Computed values

According to r2SCAN meta-GGA, intermetallic Ba$_{2}$AuZn$_{3}$ (space group Fmmm) has a D(E) averaged from about 0.4 eV below to about 0.4 eV above E$_{F}$ of 0.668 states/eV per atom.
According to PBEsol+DMFT, substitutional Sc (ScFe) in bcc iron (1 in 32) has a largest paramagnetic-state d-shell local moment at long times of 1.998 μ_B and a max. d-shell μ$_{inst}$ of 2.473 μ_B.